| compound | space group | system | functional | remark | result |
|---|---|---|---|---|---|
| hydroxylated (010) surface of β-Ga<sub>2</sub>O<sub>3</sub> with OH densities of 5.8 nm⁻² (terminal) and 5.8 nm⁻² (bridging) | - | O atom (in C4H13N2OSn; bonded to H and Sn, and to Ga of the surface) of the adsorbed product of the step O-Sn(NMe2)3* + H2O → O-Sn(NMe2)2(OH)* + HNMe2 (earlier: Sn(NMe2)4 binds at O-H and loses NMe2 as HNMe2), coverage 0.73 per nm² | HSE06 ΔSCF on r²SCAN+rVV10 geometries | its lab check passed, but had no case like this; the product may have lower forms | O 1s BE (vs. E<sub>vac</sub> of the adsorbate-free surface, one-point calibration to experiment) 536.73 eV; O 1s CLS relative to the substrate component 0.97 eV |
| α-Al<sub>2</sub>O<sub>3</sub> | R-3c, #167 | interstitial Ta atom (Ta<sub>i</sub>), in its lowest form at each charge | r2SCAN | the same atoms are lower as another defect; a doubtful state; the supercell may bias an open shell's anisotropy; not checked against measurements | strain derivative of the defect formation energy, dE_f/dε, for biaxial tension in the (001) plane, q = +4, E<sub>F</sub> at the VBM -224 meV/%; strain coefficient of the formation energy for uniaxial stress along [100], tension positive, charge state q = +4, E<sub>F</sub> = VBM -79 meV/% |
| an extra Ge atom in silicon-rich hydrogenated amorphous silicon nitride (SiN:H) with 13% H | - | charge 0, mean over cells | PBEsol on r²SCAN geometries | not checked against measurements; the glass is a bond-switching model | migration barrier over 10 Å from the lowest-energy site 3.04 eV |
| amorphous indium gallium zinc oxide with an atomic ratio of In:Ga:Zn = 5:1:6 | - | hydroxyl's O at interstitial H (charge +1) | r²SCAN ΔSCF | a learned potential made the glass; some sites aren't minima in HSE06; some sites include a lasting rearrangement of the glass | 1-standard-deviation spread of the O 1s XPS chemical shift over 30 sites 0.39 eV |
| reaction Rh(C2H4)2(acac)* → Rh(C2H4)2* + acac* on Rh(211) precovered with 11.2 H per nm² | - | 1.78 nm² cell, acac: acetylacetonate | rev-vdW-DF2 | this method missed its lab check on clean surfaces' barriers | activation energy from the adsorbed reactant 0.47 eV; transition-state energy referenced to the vapour-phase reactant -1.52 eV; TS energy shift, covered minus clean surface, gas-referenced 0.81 eV |
| hexagonal BN | - | C-C pair (C<sub>N</sub>–C<sub>B</sub>), at the measured lattice, charge +1, spin 1/2, about C2v symmetry, nucleus: N with 3 B at 1.43 to 1.46 Å, 2.57 Å from the atom with the most spin, mean of 2 alike | PBEsol on HSE06 geometries | - | ¹⁴N isotropic hyperfine coupling constant 0.40 MHz; ¹⁴N anisotropic hyperfine constant b (A∥ = a + 2b) 1.49 MHz; quadrupolar coupling constant C<sub>Q</sub> for nitrogen-14 -0.36 MHz; ∫(ρ↑ − ρ↓) dV over the atom's Voronoi cell 0.029 electrons |
| tantalum nitride TaN | P-6m2, #187 | (10-10) cleavage through a layer of substitutional Al on Ta sites, WC-type structure, 2.95 Al per nm² or 1 per 4 primitive cells of the plane, neutral cell, cut between atomic planes 1.70 Å apart, with N outermost on one side and Ta on the other | r2SCAN | not checked against measurements; r2SCAN probably overstates the clean faces' magnetism; the clean faces are a reconstruction, which may need heat to form | change in relaxed work of separation per Al atom (bulk-to-surface segregation energy, negative if embrittling) -1.44 eV; relative shift of the relaxed separation work from the pure-crystal value -16.4 %; ideal work of separation to form two relaxed surfaces 3.49 J m-2 |
| the reaction SiH2Br2* → SiH2Br* + Br* on Si/Ti-terminated C54-TiSi2(131) (axes a < b < c) | - | - | optB88-vdW//rev-vdW-DF2 | not checked against measurements; an adsorbate has partly split | ΔE<sub>r</sub> (each adsorbed species calculated separately) -1.07 eV |
| Sn(NMe2)4 adsorbed on bare rutile TiO2(110) | - | coverage 0.87 per nm², reacted: split into SnC6H18N3 (on O and Ti) and C2H6N (on Ti), 1 Sn-N bond opened | RPBE-D3//r²SCAN+rVV10 | not checked against measurements; depends on the slab's thickness; other products may be lower | energy change on reactive adsorption of the gas-phase molecule (negative if exothermic) -2.95 eV |
| gas-phase dissociative electron attachment e⁻ + Cr(CO)5(NCMe) → Cr(CO)5⁻ + MeCN | - | NCMe: acetonitrile | r²SCAN-D4//ωB97X-D3(BJ) | not checked against measurements | minimum energy thermochemically required for the reaction at 0 K -1.03 eV |
| zinc-blende AlAs | F-43m | C on As's site next to interstitial H, charge 0, C3v symmetry, local vibrational mode: the highest of 9, mainly a stretch of C-H | RPBE at r²SCAN's lattice | - | vibrational wavenumber in the harmonic approximation using a cell with 64 sites and a single k point 2724 cm-1 |
| the reaction SiCl4* → SiCl3* + Cl* on Ni-terminated δ-Ni2Si(100) (axes b < a < c) precovered with 7.6 O per nm² | - | 1.05 nm² cell | harmonic transition-state theory on rev-vdW-DF2 | this method missed its lab check on clean surfaces' barriers; the surface itself rearranges; the layer rearranges into a lower form than its reference; the layer has a lower arrangement that the search missed; counts from the reactant's rearranged layer; may include a further rebuilding of the surface | decadic logarithm of the forward rate coefficient in s⁻¹ at 200 °C 5.1; decadic logarithm of the forward rate coefficient in s⁻¹ at 300 °C 6.3; decadic logarithm of the forward rate coefficient in s⁻¹ at 400 °C 7.2 |
| wurtzite-structure CdS (P6₃mc) with an Ga concentration of 1.2×10²¹ cm⁻³, i.e. 6.25% of the Cd replaced | - | periodic array of neutral dopants, at the undoped r2SCAN+rVV10 lattice, no spin-orbit coupling | r2SCAN | the same calculation in HSE06 missed its lab check | theoretical band-gap change ΔE<sub>g</sub> for jellium electron doping of the pure host to the same carrier concentration -0.037 eV; upward shift of the absorption onset energy (pristine host, same electron density, uniform neutralising background) 1.548 eV; m*<sub>opt</sub> (undoped host + jellium, same electron concentration) 0.507 m₀; unscreened plasma energy ħω_p of the undoped host at the same electron density in jellium 1.84 eV |
| product complex of the gas-phase protolysis Rh(C2H4)2(acac) + HBr → Rh(C2H4)2Br + Hacac | - | singlet; Hacac: acetylacetone (enol), acac: acetylacetonate | ωB97X-D3(BJ) | - | S<sub>rel</sub> (298 K, 1 bar, separated reactants as zero) -129.5 J/(mol K); Σq_Hirshfeld (atoms of reactant 1) 0.22 e |
| bare InP(110) | - | surface In atom (bonded to 2 P, and to N of the adsorbate; 0.7 Å below the adsorbate-free surface's top heavy atom) beside reacted NF3 (split into N (on In and P), 2 × F (on P) and F (on In)), coverage 0.68 per nm² | r²SCAN ΔSCF on r²SCAN+rVV10 geometries | its lab check passed, but had no case like this; its calibration, in a metal, may not carry over; other products may be lower | In 3d5/2 BE (vs. E<sub>vac</sub> of the adsorbate-free surface, one-point calibration to experiment) 449.99 eV |
| amorphous In-Ga-Zn oxide (In:Ga:Zn = 1:2:1) | - | O atom (neighbours Ga at 1.85 Å (which has 4 O), Ga at 1.87 Å (4 O), Zn at 1.92 Å (3 O); 2.66 Å from the defect) at an O vacancy holding one H (charge +1; as H on metal; the missing O was bonded to 2 In, 1 Ga and 1 Zn; nearest metals Zn at 2.0 Å, In at 2.2 Å, In at 2.3 Å, Ga at 2.5 Å and In at 3.3 Å) | HSE06 on r²SCAN geometries | such values missed their lab check; a learned potential made the glass | ¹⁷O C_Q 4.73 MHz; asymmetry η<sub>Q</sub> of the quadrupole coupling tensor 0.77 |
| pristine (-111) facet of m-ZrO<sub>2</sub> | - | F atom (bonded to Cl) of intact adsorbed ClF3, coverage 0.75 per nm² | PBEsol ΔSCF on r²SCAN+rVV10 geometries | not checked against measurements; at best metastable, as a reacted form is lower; less sure, as electrons probably drifted into a level that the hole pulls down | E<sub>B</sub>(F 1s) − E<sub>B</sub>(F 1s of gaseous ClF<sub>3</sub>, site bonded to Cl at 1.61 Å) -5.28 eV |
| abstraction CrO<sub>2</sub>Cl<sub>2</sub>(g) + SiCl<sub>3</sub>(g) → CrO<sub>2</sub>Cl(g) + SiCl<sub>4</sub>(g) | - | - | ωB97X-D3(BJ) | - | 298 K reaction entropy at 1 bar 1.6 J/(mol K); ΔZPVE from reactants to products -1.9 kJ mol⁻¹ |
| a 3-atom Re cluster on α-cristobalite SiO2(101) with 2.4 OSiMe3 and 2.4 OH per nm² | - | lowest form found, unreacted with the surface | r²SCAN+rVV10 | this method missed its lab check; may include a change of the surface itself; an atom lies within the surface; rests on an intact structure that is metastable against reacting with the surface | E<sub>f</sub>/atom, referenced to the bulk metal 5.02 eV; cluster binding energy per atom with respect to atoms in vacuum (> 0 if bound) 2.94 eV |
| amorphous In-Ga-Zn oxide (In:Ga:Zn = 1:3:6) | - | Ga atom (bonded to 5 O; to 4 O without the defect; 2.96 Å from the defect) at interstitial H (charge -1; as a hydroxyl; nearest metals Zn at 2.4 Å, Zn at 2.4 Å, Ga at 2.6 Å, In at 2.7 Å and Ga at 3.0 Å) | r2SCAN | such values missed their lab check; a learned potential made the glass; metals trap two of the electrons, and in HSE06 such forms are almost never as stable as charge +1; includes a lasting rearrangement of the glass | ⁷¹Ga quadrupolar coupling constant C_Q -20.8 MHz; asymmetry η<sub>Q</sub> of the quadrupole coupling tensor 0.52 |
| In<sub>2</sub>O<sub>3</sub> with an amorphous structure | - | In atom (with a share of the trapped electrons; neighbours O at 2.07, 2.07, 2.23 and 2.47 Å; nearest metal In at 2.84 Å; 1.63 Å from the defect) at an O vacancy with one H 2.1 Å away (charge -1; as H on metal; the missing O was bonded to 3 In; the metals nearest to the vacant site are In at 1.6 Å, In at 1.8 Å, In at 2.1 Å, In at 3.6 Å and In at 3.8 Å) | r²SCAN ΔSCF | not checked against measurements; a learned potential made the glass; it may ionize in a larger cell; metals trap two of the electrons, and in HSE06 such forms are almost never as stable as charge +1; without the cell's charged background, about 0.2 eV higher per unit of positive charge | In 3d core-level binding energy shift relative to the In average in the defect-free film -0.44 eV |
| amorphous indium gallium zinc oxide with an atomic ratio of In:Ga:Zn = 3:1:2 | - | In atom (bonded to 5 O; 2.58 Å from the defect) at an O vacancy (charge +2; the missing O was bonded to 3 In; nearest metals In at 2.5 Å, In at 2.6 Å, In at 3.0 Å, Zn at 3.2 Å and Zn at 3.4 Å) | LAK on r²SCAN geometries | such values missed their lab check, which had only other elements; a learned potential made the glass | ¹¹⁵In quadrupole coupling C_Q (eQV_zz/h) -189 MHz |
| interstitial O near the interface of amorphous HfO2 on amorphous Al2O3 | - | 1.9 Å into the amorphous Al2O3 from interface 1, bonded to 1 Al + 2 Hf at charge +2, bonded to 2 Al + 1 Hf at charge -2 | HSE06 | one site in one model; the defect moves or rebonds away from this site; its depth differs with its charge; this method missed its lab check | Fermi contact coupling of 17O at the atom carrying the most spin, charge state -1 -49.1 MHz |
| ordered Ga<sub>0.75</sub>Al<sub>0.25</sub>P | P-43m, #215 | Ta at the Ga position (Ta<sub>Ga</sub>), an ordered alloy | HSE06 | - | 300 K emission peak width (FWHM) for capture of a CBM electron by the +1 charge state 0.21 eV |